First-principles data

compound	case	theory	remark	result
decomposition of surface-bound (CH3)3CNH to surface-bound (CH3)3CN and hydrogen adatom on Mo(110)	-	rev-vdW-DF2	this method missed its lab check	forward activation barrier from the adsorbed reactant 0.32 eV
the reaction N2H4* → 2 NH2* on Ru(0001) precovered with 1.3 PhEt per nm²	1.59 nm² cell, PhEt: ethylbenzene	rev-vdW-DF2	this method missed its lab check on clean surfaces' barriers	forward activation barrier from the adsorbed reactant 0.30 eV; reverse activation energy relative to the separately adsorbed products 2.00 eV